DFT results

Na2LiScCl6 (space group #146) by HSE06 → computed direct band gap 5.67 eV, computed Eg^SOC 5.60 eV
SrCa10Ag3 (space group #225) by r²SCAN → D(EF) 0.84 per eV per atom
VPdPtAu (space group #99) by r²SCAN → second-order elastic constant C11 307 GPa, second-order elastic constant C12 107 GPa, second-order elastic constant C13 137 GPa, second-order elastic constant C33 232 GPa, second-order elastic constant C44 58.4 GPa, second-order elastic constant C66 35.3 GPa
Mn6O7F5 (space group Amm2) by r2SCAN+U → electron m* (∥ c) 0.67 m_0, conduction-band effective mass along b 1.6 m_0